First-principles data

[r2SCAN meta-GGA] NiNa2N (space group P-3m1): net magnetic moment μ = 0.00 μB per atom